* CrIr4Ga3 (space group P4/mmm): DFT-r2SCAN average Bader charge of Cr 1.08 e, average Bader charge of Ir -0.91 e, average Bader charge of Ga 0.86 e
* BeInF5 (space group C2/c): r2SCAN shifted to the HSE06 gap photon energy at which the direct absorption coefficient reaches 1 μm⁻¹ 8.11 eV, calculated excess of the optical onset over the energy gap 0.52 eV, photon energy at which the direct absorption coefficient reaches 10 μm⁻¹ 8.37 eV, 589 nm absorption coefficient due to k-conserving transitions 0.00 per μm, ideal solar cell efficiency for a 0.5 μm thick absorber with direct absorption only 0.0 %
* Sc2RhIn (space group No. 123): DFT-r2SCAN In 5p orbital occupancy per atom 2.5, mean energy of the filled indium 5p states measured from the Fermi level -2.66 eV
* ZrCoNiGa (space group No. 216): DFT-r2SCAN minimum cobalt–gallium bond distance d_min 2.63 Å, minimum zirconium–cobalt bond distance d_min 2.63 Å, minimum zirconium–nickel bond distance d_min 2.63 Å
* Ti2NiSb2 (space group P63/mmc): DFT-r2SCAN Sb 5p orbital occupancy per atom 3.8, mean energy of the filled antimony 5p states measured from the Fermi level -4.06 eV
* Sr3In2P4 (space group No. 15): r2SCAN+rVV10 minimum indium–phosphorus bond distance d_min 2.54 Å, minimum strontium–phosphorus bond distance d_min 2.97 Å
* LaTiPt2Cu (space group No. 119): DFT-r2SCAN minimum platinum–copper bond distance d_min 2.60 Å, minimum titanium–platinum bond distance d_min 2.60 Å, minimum lanthanum–platinum bond distance d_min 3.13 Å
* CaTiPt (space group No. 129): DFT-r2SCAN minimum titanium–platinum bond distance d_min 2.55 Å, minimum calcium–platinum bond distance d_min 3.18 Å
* CuMgSi2O6 (space group No. 15): DFT-r2SCAN (remark: elastically unstable) C46 30.1 GPa
* MgIrAl2 (space group No. 63): DFT-r2SCAN bandwidth of hyperbolic dispersion 0.00 eV, mean imaginary part of the interband dielectric function from 800 to 2500 nm 31
* Cu2UI8 (space group No. 12): r2SCAN+rVV10 Cu 3d orbital occupancy per atom 9.7, normalized first moment of the occupied Cu 3d projected density of states about the VBM -1.74 eV, U 6d orbital occupancy per atom 2.4, U 5f orbital occupancy per atom 2.9, normalized first moment of the occupied U 5f projected density of states about the VBM -0.52 eV, I 5p orbital occupancy per atom 5.2
* Sr4TeS3 (space group No. 166): r2SCAN+rVV10 calculated minimum direct band gap with spin-orbit coupling 2.35 eV
* Sc4SbTe3 (space group No. 65): r2SCAN+rVV10 G 37.0 GPa, E 94.1 GPa, Poisson's ratio σ 0.27, mass per unit volume 5.63 g/cm³, hydrostatic bulk modulus 68.9 GPa, universal anisotropy 1.8
* RbPuIrO6 (space group No. 12): r2SCAN+U formation energy from the elements -1.9 eV per atom
* Pt2MnIn (space group Pmmn): DFT-r2SCAN magnetization M 0.0 Bohr magnetons per atom
* Sc4IrCu2In (space group R-3m): DFT-r2SCAN C11 163 GPa, C12 86.5 GPa, C13 58.6 GPa, C33 194 GPa, C44 40.1 GPa, C14 -9.3 GPa
* La10Al5Br4 (space group No. 140): r2SCAN+rVV10 worst-axis ρ0λ 109 ×10⁻¹⁶ Ω m², charge-current spin polarization Pj 5 %
* TaNb2Tc3 (space group No. 123): DFT-r2SCAN average Bader charge of Ta 1.04 e, average Bader charge of Nb 1.02 e, average Bader charge of Tc -1.03 e
* cubic perovskite EuPdH3: DFT-r2SCAN Bader volume averaged over Eu sites 18.6 Å^3, Bader volume averaged over Pd sites 18.4 Å^3, Bader volume averaged over H sites 5.8 Å^3
* Ca2PdCu2 (space group Immm): DFT-r2SCAN Pd 4d orbital occupancy per atom 9.6, mean energy of the filled palladium 4d states measured from the Fermi level -3.04 eV, Cu 3d orbital occupancy per atom 9.8, mean energy of the filled copper 3d states measured from the Fermi level -3.02 eV
* LaAuSnTe3 (space group No. 11): r2SCAN+rVV10 C11 51.8 GPa, C12 28.6 GPa, C13 35.6 GPa, C22 82.6 GPa, C23 28.8 GPa, C33 56.3 GPa
* MgAg8In2 (space group No. 12): DFT-r2SCAN colour parameter L* 89, a* value 0.00, CIELAB b* 2, CIE 1976 a,b chroma 2
* TlAgUSe4 (space group No. 2): r2SCAN+rVV10 density of states at the Fermi level with spin-orbit coupling 0.18 per eV per atom
* BaVF5 (space group C2/c): r2SCAN+U shifted to the HSE06 gap long-wavelength index of refraction 1.46, optical permittivity ε_opt 2.13, 589 nm refractive index 1.47, Δn (long-wavelength limit) 0.052, birefringence at 589 nm 0.055, reciprocal dispersive power 71